| crystal | space group | case | functional | remark | result |
|---|---|---|---|---|---|
| Al₄Se₃Te₃ | P2/m, monoclinic | - | r²SCAN+rVV10 | - | density of states within about 0.2 eV of the Fermi level 0.108 states/eV per atom |
| AlB2-type holmium diboride | - | (0001) plane strained biaxially by +1% | DFT-LDA | doubtful | density of states within about 0.2 eV of the Fermi level 4.492 states/eV per atom; spin polarisation near the Fermi level -93.09 % |
| Hg₅S₃Se₂ | R3̄m, rhombohedral | - | rSCAN | doubtful | density of states within about 0.2 eV of the Fermi level 0.315 states/eV per atom |
| Ni₄AgCuSn₂ | R3̄m, rhombohedral | [0001] axis strained by +2.25%, remaining dimensions unchanged | DFT (PBEsol) | - | density of states within about 0.2 eV of the Fermi level 0.534 states/eV per atom; energy relative to the unstrained cell 4.836 meV/atom; uniaxial stress, positive in tension 5.193 GPa |